Compound & Symmetry & Functional & V/N [Å³/atom] \\
\hline
Cu6AuGe2 & P-62m & DFT (r2SCAN) & 13.4 \\
Sr2RuPtIn4 & Amm2 & DFT (r2SCAN) & 24.6 \\
Ag3AuIn3O8 & P-1 & DFT (r2SCAN) & 15.6 \\
Ba2Zn3GaGe4 & P-4m2 & DFT (r2SCAN) & 21.9 \\